First-principles data

With PBEsol ΔSCF on HSE06 geometries, we obtain for an O atom (bonded to 1 C at 1.30 Å and 1 In at 2.22 Å with an angle of 110°; bonded to the added C; 1.4 Å into the amorphous In3GaZn2O8 from the interface) at C on O's site with added H (charge +7; 0.6 Å into the amorphous In3GaZn2O8 from the interface) in a stack of amorphous Al2O3 on amorphous In3GaZn2O8 (remark: atoms' shifts narrowly missed their lab check; one small model of the interface; includes a wider rearrangement of the stack; an unsure alignment; atoms move off their sites) an O 1s core-level shift relative to the same atom in the defect-free structure of 2.19 eV, an initial-state contribution to the O 1s core-level shift relative to the same atom without the defect of 1.01 eV and a final-state contribution to the O 1s core-level shift relative to the same atom without the defect of 1.18 eV.
Calculations on an O atom (bonded to 1 Sn at 1.92 Å, 1 Ga at 1.92 Å and 1 In at 2.07 Å; bonded to the added Sn; 2.3 Å into the amorphous InGa3Zn2O8 from the interface) at Sn on Ga's site with added H (charge +2; 2.3 Å into the amorphous InGa3Zn2O8 from the interface) in a stack of amorphous InGa₃Zn₂O₈ capped with amorphous HfO₂ with PBEsol ΔSCF on HSE06 geometries (remark: atoms' shifts narrowly missed their lab check; one small model of the interface; includes a wider rearrangement of the stack; atoms move off their sites) yield an O 1s core-level shift relative to the same atom in the defect-free structure of 0.40 eV, an initial-state contribution to the O 1s core-level shift relative to the same atom without the defect of 0.39 eV and a final-state contribution to the O 1s core-level shift relative to the same atom without the defect of 0.01 eV.
With HSE06 ΔSCF on r2SCAN geometries, we obtain for an O atom (neighbours Ga at 1.89 Å (which has 4 O), Ga at 1.90 Å (4 O), Ga at 2.02 Å (4 O); 1.98 Å from the defect) at an O vacancy (charge 0; the missing O was bonded to 3 Ga; nearest metals Ga at 1.5 Å, Ga at 1.7 Å, Ga at 1.9 Å, Ga at 3.6 Å and Ga at 3.6 Å) in In-Ga-O in the amorphous phase (In:Ga at. ratio 1:5) (remark: not checked against measurements; a learned potential made the glass) a ΔEB(O 1s) with respect to the pristine-film O average of -0.18 eV.
Calculations on a surface O atom (bonded to 2 La, and to C of the adsorbate; 0.9 Å above the adsorbate-free surface's top heavy atom) beside intact adsorbed HCOOH on clean hexagonal La₂O₃(0001) (surface concentration Γ = 0.83 nm⁻²) with HSE06 ΔSCF on r2SCAN+rVV10 geometries (remark: its lab check passed, but had no case like this; the substrate's O line converged slowly; at best metastable, as a reacted form is lower; a bond of the surface opens; a little less sure, as it converged slowly) yield an oxygen 1s core-electron binding energy shift (ΔCEBE) from the same level in the substrate of 2.07 eV.
With r2SCAN ΔSCF on HSE06 geometries, we obtain for an O atom (bonded to 1 Zr at 1.93 Å and 1 Hf at 1.94 Å with an angle of 126°; 2.5 Å from the defect's centre; 0.5 Å into the orthorhombic Hf0.5Zr0.5O2 from the interface) at an O vacancy (charge 0; 3.0 Å into the orthorhombic Hf0.5Zr0.5O2 from the interface) in a stack of layer of (100)-oriented o-Hf₀.₅Zr₀.₅O₂ with an amorphous SiO₂ underlayer (remark: atoms' shifts narrowly missed their lab check; one small model of the interface; the alloy is an ordered stand-in) an O 1s core-level shift relative to the same atom in the defect-free structure of -0.07 eV.
With HSE06 ΔSCF on r2SCAN geometries, we obtain for Hf on Si's site next to interstitial O in beta-Si3N4 (space group P63/m) (charge -2, atom: O with 1 Si at 1.63 Å and 1 Hf at 2.05 Å, part of the defect) (remark: such values missed their lab check) an O 1s core-level shift with respect to O_N in the +1 charge state of -5.40 eV.
Calculations on an O atom (bonded to 2 Ge at 1.75 to 1.87 Å with an angle of 106°; 2.2 Å from the defect's centre; 2.0 Å into the amorphous GeO2 from the interface) at interstitial H (charge -1; 0.1 Å into the amorphous GeO2 from the interface) in a stack of Ge(001) with an overlayer of GeO₂ with HSE06 ΔSCF (remark: atoms' shifts narrowly missed their lab check; one small model of the interface; includes a wider rearrangement of the stack; atoms move off their sites) yield an O 1s BE shift (reference: mean peak position inside the amorphous GeO₂, defect absent) of -1.82 eV.
Calculations on an O atom (neighbours Ga at 1.84 Å (which has 4 O), Ga at 1.89 Å (5 O), Ga at 2.13 Å (5 O); 2.47 Å from the defect) at an O vacancy with one H 2.9 Å away (charge -1; as H on metal; the missing O was bonded to 3 Ga; the metals nearest to the vacant site are Ga at 1.3 Å, Ga at 1.6 Å, Ga at 2.6 Å, Ga at 3.5 Å and Ga at 3.5 Å) in Ga₂O₃ (amorphous) with r2SCAN ΔSCF (remark: not checked against measurements; a learned potential made the glass; metals trap two of the electrons; without the cell's charged background, about 0.2 eV higher per unit of positive charge) yield a ΔEB(O 1s) with respect to the pristine-film O average of -1.07 eV.
Calculations on an added O atom (bonded to 4 Ga at 2.00 to 2.09 Å; 1.3 Å into the GaN from the interface at the Ga face (0001) of GaN) at an N vacancy with added O (charge +1; 1.3 Å into the GaN from the interface at the Ga face (0001) of GaN) in a stack of GaN capped with SiO₂ on its polar surfaces with PBEsol ΔSCF on HSE06 geometries (remark: atoms' shifts narrowly missed their lab check; one small model of the interface; includes this model's interface dipole) yield an O 1s BE shift (reference: mean peak position inside the amorphous SiO₂, defect absent) of 0.54 eV, an initial-state part of ΔEB(O 1s) w.r.t. the mean EB of interior sites in amorphous SiO₂ with the defect absent of 2.61 eV and an O 1s binding energy shift arising from final-state effects, relative to the average line inside the amorphous SiO₂ in the absence of the defect of -2.07 eV.
Calculations on an O atom (neighbours Zn at 1.93 Å (which has 4 O), Zn at 2.02 Å (4 O), In at 2.18 Å (6 O), In at 2.29 Å (4 O); 3.2 Å from the defect) at an O vacancy holding one H (charge -1; as H on metal; the missing O was bonded to 2 In and 2 Zn; nearest metals Zn at 1.9 Å, In at 2.1 Å, In at 2.3 Å, Zn at 2.7 Å and Zn at 3.2 Å) in amorphous In-Zn oxide (In:Zn = 1:2) with HSE06 ΔSCF on r2SCAN geometries (remark: not checked against measurements; a learned potential made the glass; it may ionize in a larger cell; metals trap two of the electrons, and in HSE06 such forms are almost never as stable as charge +1; without the cell's charged background, about 0.2 eV higher per unit of positive charge) yield a ΔEB(O 1s) with respect to the pristine-film O average of -0.63 eV.
With HSE06 ΔSCF, we obtain for an O atom (bonded to 1 Si at 1.66 Å and 2 Hf at 2.11 to 2.28 Å; 4.7 Å from the defect's centre; 0.4 Å into the amorphous SiO2 from the SiO2/HfO2 interface nearest the channel's upper face) at an O vacancy (charge 0; 0.5 Å into the amorphous SiO2 from the SiO2/HfO2 interface nearest the channel's upper face) in a stack of HfO₂/SiO₂/Si(001) (remark: atoms' shifts narrowly missed their lab check; one small model of the interface; a final state kept from drawing electrons into an empty level) an O 1s core-level shift relative to the same atom in the defect-free structure of 1.22 eV.
Calculations on an O atom (neighbours Ga at 1.87 Å (which has 4 O), Ga at 1.93 Å (4 O), Ga at 1.94 Å (5 O); 2.69 Å from the defect) at an O vacancy (charge +2; the missing O was bonded to 1 In, 2 Ga and 1 Zn; nearest metals Zn at 2.2 Å, Ga at 2.3 Å, Ga at 2.3 Å, In at 2.5 Å and Ga at 3.3 Å) in amorphous mixed oxide of indium, gallium and zinc in the atomic proportions 2:3:1 with LAK ΔSCF on r2SCAN geometries (remark: not checked against measurements; a learned potential made the glass; includes a lasting rearrangement of the glass; without the cell's charged background, about 0.2 eV higher per unit of positive charge) yield a ΔEB(O 1s) with respect to the pristine-film O average of 0.90 eV.